crystal, symmetry, case, functional, remark, result
ordered Sc0.75Al0.25N, Cmmm, +1% uniaxial strain along [001], CHGNet 0.3.0 (machine-learned potential), without LO-TO splitting, top zone-centre optical mode 623 cm^-1
KAu3S2, C2/m, +0.75% uniaxial strain along [001], PBE, doubtful: it relaxed to a cell whose proportions differ from the given one's by over 8%, me* 0.37 m_0
ordered Mg0.2Cd0.4Zn0.4S, R3m, at 6 GPa, rVV10+U, -, direction-averaged hole mass mh (harmonic mean) 0.489 m_0
orthorhombic FeS2, -, "+3% biaxial strain in the (001) plane, other dimensions held", PET-OMat-S (machine-learned potential), -, elastic strain energy 24.07 meV/atom; average in-plane stress (tensile positive) 8.582 GPa
Zn7S6Se, Imm2, -1% biaxial strain in the (001) plane, r2SCAN, -, me* 0.19 m_0
NdNi4C4, P4_2/n, -, PBE, -, heat of formation 0.1 eV atom⁻¹
BeCd2O3, Imm2, -, PBE, -, heat of formation -1.5 eV atom⁻¹
ordered Cd0.5Zn0.5S, Ima2, -, HSE06@PBE, -, calculated VBM–CBM gap 2.4 eV